Computed values

PBE0-D3(BJ)//ωB97X-D3(BJ) run on the gas-phase ion-pair formation e⁻ + Ir(CO)(PH3) → Ir(PH3)⁻ + CO⁺ + e⁻ (remark: not checked against measurements; a ground state's spin is unsure) finished: thermochemical threshold energy at 0 K = 15.88 eV
ωB97X-D3(BJ) run on gaseous AlMe2I⁻, doublet, anion of: iododimethylaluminium finished: Al-C distance (center to ligand) = 2.002 Å, Al-I distance = 2.647 Å, C-Al-C angle = 112 degrees, C-Al-I angle = 105 degrees
CCSD(T) with measured sublimation enthalpies run on the reaction Ru(C2H5)Cp(CO)2(g) + 7 (CH3)2NNH2(g) → Ru(s) + 7 CH3NCH2(g) + 7 HCN(g) + 2 CO(g) + 12 H2(g) finished: reaction enthalpy at 298 K = 9.32 eV
LAK on r2SCAN geometries run on amorphous InGaZnO4 (cooled at 270 K/ps), Zn atom (with a share of the trapped electrons; neighbours O at 1.98, 2.12 and 2.14 Å; nearest metal Zn at 2.57 Å; 1.67 Å from the defect) at an O vacancy (charge 0; the missing O was bonded to 1 In and 2 Zn; nearest metals Zn at 1.7 Å, Zn at 1.7 Å, In at 2.5 Å, Ga at 3.6 Å and Zn at 3.6 Å) (remark: such values missed their lab check; a learned potential made the glass) finished: quadrupole coupling C_Q of ⁶⁷Zn = -22.8 MHz, field-gradient asymmetry η = 0.26
r2SCAN+rVV10//rev-vdW-DF2 run on Si(CH3)3(N(C(CH3)(NCH3))(CH3)) adsorbed on Ir(111) (remark: the same calculation in rev-vdW-DF2 missed its lab check) finished: adsorption energy (negative if bound) = -2.45 eV, formation energy (against CH4(g), NH3(g), SiH4(g) and H2(g)) = 3.14 eV
HSE06 (partly with r2SCAN force constants) + T-matrix run on wurtzite GaN in P63mc, #186, point defect Zn_i, in the q = +2 charge state (remark: not checked against measurements; the defect's scattering is probably a little low; a weak resonance can come from the cell's size) finished: resonant phonon-scattering frequency = 3.2 THz
PBE0-D3(BJ)//ωB97X-D3(BJ) run on gas-phase negative ion formation via e⁻ + RuHF → RuF⁻ + H (remark: not checked against measurements; a ground state's spin is unsure) finished: thermochemical threshold energy at 0 K = 1.42 eV
HSE06-D3//r2SCAN+rVV10 run on SF6 on the bare Y2O3(111) surface, bixbyite structure, coverage 0.52 per nm², reacted: split into SF4 (on Y) and 2 × F (on Y), 2 S-F bonds opened (remark: not checked against measurements; other products may be lower) finished: reactive adsorption energy from the gas (negative if exothermic) = -1.21 eV